Al5N2P3 (No. 44) by r²SCAN (remark: without LO-TO splitting) → top zone-centre optical mode 713 1/cm
Co2YGe2 (No. 139) by r²SCAN (remark: without LO-TO splitting) → top zone-centre optical mode 306 1/cm
ordered RbCl0.25Br0.75 (No. 221) by PBEsol → lowest q = 0 optical phonon frequency ν_opt (minus sign if imaginary) 32.18 1/cm
Ga2CuPd (No. 123) by PBEsol → resistivity–mean free path product in the basal plane 10.50 10⁻¹⁶ Ω m², (ρλ)_c 10.33 10⁻¹⁶ Ω m²